DFT results

crystal; space group; case; method; shortest distance from Pt to the nearest Pt [Å]; shortest distance from Pt to the nearest Mo [Å]; shortest distance from Mo to the nearest Mo [Å]
molybdenum; Im3̄m, No. 229; Pt randomly substituted for Mo, c = 12.0/100 per lattice site; DFT-PBEsol; 2.69; 2.56; 2.50